Compound & Case & Method & Remark & Dissociation energy into the defect plus a free CH₃ radical (positive if bound), charge 0 conserved [eV] & CH₃ removal energy to a free CH₃ radical with EF at the GaN valence-band maximum [eV] & ΔEb (positive if bound) vs. free •CH₃, EF = (E_VBM + E_CBM)/2 of GaN [eV] & CH₃ binding energy (positive = bound), free-radical reference, Fermi level at the bottom of the GaN conduction band [eV] \\
\hline
N3≡Si• + CH₃ near the polar-face Si₃N₄/GaN interface & 1.0 Å into the amorphous Si3N4 from interface 2, the N face, (000-1), of GaN against Si3N4 & hybrid DFT (HSE06) & one site in one model; the site was built around H, so may be tight; a lower structure may be missing; not checked against measurements & 2.58 & -0.48 & 1.12 & 2.58 \\